crystal	space group	case	expt.	theory	remark	result
TiMoAlN	P-3m1	O substituting for N (next to 6 Mo), 1 in 8	-	r²SCAN	-	unit cell dimension a 2.918 Å; unit-cell parameter c 14.01 Å; mean distance between the dopant and its 6 nearest neighbours 2.290 Å; change in cell volume per atom 0.629 %
zinc-blende aluminum antimonide	-	Mo-for-Al substitution, 1 out of 16	undoped AlSb (zincblende, F-43m): band gap = 1.6 eV (0 K)	SCAN0	doubtful	calculated widest gap in the density of states around EF 1.679 eV; calculated HOMO-LUMO gap 1.679 eV
Al2As4BIn	No. 160	(11-20) face, film 3.9 angstroms in thickness	-	GGA-PBEsol	-	EA 3.80 eV
AlB2N3	No. 186	-	-	HSEsol	-	calculated widest gap in the density of states around EF 5.043 eV; calculated HOMO-LUMO gap 5.043 eV
Au2Cu13	P-1	(100) surface, 10.7 Å film	-	r²SCAN	-	mean NN distance 2.469 Å; slab thickness between the outermost nuclei 10.03 Å; smallest interatomic separation 2.409 Å
BaGeLi2O4	No. 121	(100) face, film 13.4 angstroms in thickness	-	rVV10	doubtful: it includes the strain energy of another functional's geometry	surface energy per unit area 0.97 J/m²
CoHf2Ni	No. 123	Ti-for-Hf substitution, 1 out of 16	-	BEEF-vdW	doubtful: it includes the strain energy of another functional's geometry	substitution energy 0.22 eV
Al2TaZn	No. 123	neutral Ta vacancy, 32-atom supercell, referenced to the pure elements	-	r2SCAN+SOC	-	E_form -0.19 eV